Simulation summary

Calculations on the C-F pair (C_O–Fᵢ) in monoclinic hafnium oxide (P2₁/c) with DFT-HSE06 (remark: C_O–F_i(+3) can rearrange into a lower defect; C_O–F_i can rearrange into a lower defect) yield a total magnetisation (charge state +3) of 0 Bohr magnetons.